Computed values

Task: estimate the r²SCAN+rVV10 result for Br2NbSe2 in P-1, No. 2.
Answer: net magnetic moment 0.00 μB/atom

Task: estimate the r²SCAN result for lithium cadmium oxide (Li2Cd3O4) in R-3m, No. 166.
Answer: net magnetic moment 0.00 μB/atom

Q: What does r²SCAN give for rock-salt lanthanum nitride?
A: The net magnetic moment is 0.00 μB/atom.

Q: What does r²SCAN+rVV10 give for Ta2Mo intermetallic in I4/mmm, No. 139?
A: The net magnetic moment is 0.00 μB/atom.

Q: What does r²SCAN give for barium niobium oxide (Ba8Nb7O24) in P3m1, No. 156 (remark: the magnetic order is undecided)?
A: The net magnetic moment is 0.01 μB/atom.

Q: What does LDA give for tantalum vanadium carbide (Ta2V3C4) in C2/m, No. 12?
A: The net magnetic moment is 0.00 μB/atom.

Q: What does r²SCAN+rVV10 give for Bi24PtSb7Se48 in Cm, No. 8 (remark: the magnetic order is undecided)?
A: The net magnetic moment is 0.01 μB/atom.

Task: estimate the r²SCAN result for Sc2In intermetallic in P63/mmc, No. 194 (remark: the magnetic order is undecided).
Answer: net magnetic moment 0.31 μB/atom

Task: estimate the r²SCAN result for SrAg4In8 in I4/mmm.
Answer: net magnetic moment 0.00 μB/atom

Task: estimate the HSE06 result for ZrTi2O6 in P1.
Answer: net magnetic moment 0.00 μB/atom

Task: estimate the HSE06 result for CuFe8Ga7O48Te8 in P312, No. 149 (remark: the magnetic order is undecided).
Answer: net magnetic moment 0.25 μB/atom

Task: estimate the r²SCAN result for RhZn in Pm-3m.
Answer: net magnetic moment 0.00 μB/atom

Task: estimate the SCAN result for alpha-cristobalite gallium phosphate.
Answer: net magnetic moment 0.00 μB/atom

Q: What does r²SCAN give for magnesium nitrate (Mg(NO3)2) in Pa-3, No. 205?
A: The net magnetic moment is 0.00 μB/atom.

Q: What does r²SCANh give for chromium dinitride (CrN2) in P63/mmc, No. 194?
A: The net magnetic moment is 0.00 μB/atom.

Q: What does HSE06 give for GaV3O8 in P21/m?
A: The net magnetic moment is 0.00 μB/atom.

Task: estimate the r²SCAN+rVV10 result for delafossite CuScO2 in R-3m.
Answer: net magnetic moment 0.00 μB/atom

Q: What does r²SCAN+U give for magnesium pyroarsenate (Mg2As2O7) in C2, No. 5?
A: The net magnetic moment is 0.00 μB/atom.

Task: estimate the r²SCAN result for TaRh intermetallic in Pmma, No. 51.
Answer: net magnetic moment 0.00 μB/atom

Q: What does r²SCAN give for neodymium nickel germanide (NdNiGe3) in Cmmm, No. 65 (remark: 4f moments left out)?
A: The net magnetic moment is 0.00 μB/atom.

Q: What does HSE06 give for yttrium gallium oxide (Y3GaO6) in Cmc21, No. 36?
A: The net magnetic moment is 0.00 μB/atom.

Task: estimate the HSE06+D3 result for B2O6Pb3 in C2/m, No. 12.
Answer: net magnetic moment 0.00 μB/atom

Q: What does r²SCAN give for scandium platinum silicide (ScPt5Si) in P4/mmm, No. 123?
A: The net magnetic moment is 0.00 μB/atom.

Task: estimate the r²SCAN+rVV10 result for uranium nickel antimonide (U2NiSb4) in P-4m2, No. 115.
Answer: net magnetic moment 0.00 μB/atom

Q: What does r²SCAN+U give for barium hexaferrite (BaFe12O19) in P63/mmc, No. 194?
A: The net magnetic moment is 0.62 μB/atom.
Experimentally, BaFe12O19 (P63/mmc) has a saturation moment per atom of 0.622 μB (hexagonal, low temperature).

Q: What does r²SCAN give for rock-salt ThC in Fm-3m?
A: The net magnetic moment is 0.00 μB/atom.

Q: What does r²SCANh give for AgAlTe2 in I-42d?
A: The net magnetic moment is 0.00 μB/atom.

Task: estimate the HSE06 result for indium aluminum arsenide (InAl3As4) in P-43m, No. 215.
Answer: net magnetic moment 0.00 μB/atom

Q: What does HSE06+D3 give for Li2ZnSiTe4 in I-42m?
A: The net magnetic moment is 0.00 μB/atom.

Task: estimate the r²SCAN result for calcium bismuth scandium oxide (Ca2BiScO6) in P21/c, No. 14.
Answer: net magnetic moment 0.00 μB/atom

Q: What does r²SCAN give for hafnium tantalum nitride (HfTa2N) in P4/nmm, No. 129?
A: The net magnetic moment is 0.00 μB/atom.

Q: What does r²SCAN give for MnSc3O6 in R-3 (remark: the magnetic order is undecided)?
A: The net magnetic moment is 0.40 μB/atom.